Computed values

When La3Al2Sn4 in C2/m is calculated with DFT (r2SCAN), the DOS at EF is 0.49 per eV per atom.